Computed values

r²SCAN+rVV10 with HSE06 band edges predicts that Cmc21 WP2(010) on P21/m ZrS3(001) (remark: this method failed a lab check: a barrier's change between two metals on one substrate) has a Schottky barrier to the conduction band of 0.37 eV and a Schottky barrier to the valence band of 1.60 eV. r²SCAN+rVV10 gives the 2D heterostructure SnSe2/MoSi2N4 an E_bind of 15.90 meV Å⁻², a van der Waals gap of 3.434 Å and an interface dipole of 0.121 eV.